formula	symmetry	case	method	remark	result
Ag₂HgBr₂I₂	P1	-	GGA-PBEsol	-	calculated smallest valence-to-conduction band gap at the same k-point 1.066 eV
MgVN₂	R-3m	ferromagnetic order	GGA-PBEsol	-	bulk modulus 227 GPa
NiPtSi₂	Pmc2₁	-	r2SCAN meta-GGA	-	density of states within about 0.2 eV of the Fermi energy 0.220 states/eV per atom; polycrystalline shear modulus in the Voigt-Reuss-Hill approximation 94.73 GPa; modulus of elasticity (Hill average) 242.9 GPa; Poisson's ratio (Voigt–Reuss–Hill average) 0.282; vL (polycrystal) 5.715 km s⁻¹; polycrystalline transverse sound velocity 3.148 km s⁻¹
VMnIrNi	Pmmm	-	PET-OMat-S (machine-learned potential)	-	atomic volume 12.5 Å³/atom
TiWO₅	Pmc2₁	+0.75% [100] uniaxial strain	vdW-DF2	-	electron effective mass 0.97 mₑ
Ag2SiS3	Cmc21	-	r2SCAN meta-GGA	-	formation enthalpy -0.47 eV/atom
SnMn₄Se₂Te₃	I-4m2	-	HSE06 hybrid DFT	-	calculated Eg 0.96 eV
Al2Te5	C2/c	-	r²SCAN+rVV10	-	atomic volume 32.8 Å³/atom
BaPbMo₂O₈	I-4	-	MACE-MPA-0 (machine-learned potential)	-	second-order elastic constant C11 -4.72 GPa; second-order elastic constant C12 145.2 GPa; second-order elastic constant C13 46.50 GPa; second-order elastic constant C33 94.98 GPa; second-order elastic constant C44 21.43 GPa
Y₃Sb₂Te	P-3m1	-	r2SCAN meta-GGA	-	atomic volume 29.8 Å³/atom
Y₂TiIr₃	P4/mmm	-	r2SCAN meta-GGA	-	density of states within about 0.2 eV of the Fermi energy 0.453 states/eV per atom; polycrystalline shear modulus in the Voigt-Reuss-Hill approximation 64.73 GPa; modulus of elasticity (Hill average) 171.5 GPa; second-order elastic constant C11 252.1 GPa; second-order elastic constant C12 93.75 GPa; second-order elastic constant C13 124.0 GPa
SnPbGe₂	Cc	-	r2SCAN meta-GGA	-	atomic volume 30.2 Å³/atom
Pt₃Te₂	Cmcm	-	GGA-PBEsol	-	formation enthalpy -0.08 eV/atom
HfZr₂TiO₈	I4/mmm	-	TASK	-	optical transition energy (median) 8.520 eV
Ta₂Ni₃PdAu₂	I2₁2₁2₁	-	r2SCAN meta-GGA	-	density of states within about 0.4 eV of the Fermi energy 0.634 states/eV per atom; energy relative to the C222 ordering -25.08 meV per atom
NbSn₂Se₄Te₂	P3m1	-	DFT-LDA	doubtful: it includes the strain energy of another functional's geometry	formation enthalpy -0.22 eV/atom